DFT results

solid Ti(C5H4tBu)2Cl2, molecular crystal, space group P212121, 4 formula units per primitive cell by r2SCAN-D4//rev-vdW-DF2 (remark: the same calculation in rev-vdW-DF2 missed its lab check on differences between like compounds; melting and decomposition are ignored; this method overstates metal-organics' vapor pressures, on average over tenfold) => log10 of the vapor pressure in Pa (25 °C) -4.6, log10 of the vapor pressure in Pa (200 °C) 3.1, log10 of the vapor pressure in Pa (250 °C) 4.4, log10 of the vapor pressure in Pa (300 °C) 5.4, sublimation temperature at a vapor pressure of 1 Torr 439 K